First-principles data

Crystal  Theory  Remark  Valence offset (film less substrate) [eV]  Conduction offset (film less substrate) [eV]
C2/c LiTa3O8(110) on Fm-3m Cs2PbCl6(110)  r²SCAN+rVV10 with HSE06 band edges  -  -0.78  1.70
I4/mcm RbN3(101) on I41/amd ZrSiO4(110)  r²SCAN+rVV10 with HSE06 band edges  -  1.35  0.42
NdPO4(001) [P2_1/c]/SrIn2P2(0001) [P6_3/mmc] junction  r²SCAN+rVV10 with HSE06 band edges  4f levels left out  -4.59  1.93
PtS(110) [P4_2/mmc]/Nb2O5(001) [C2/c] junction  r²SCAN+rVV10 with HSE06 band edges  -  2.76  0.22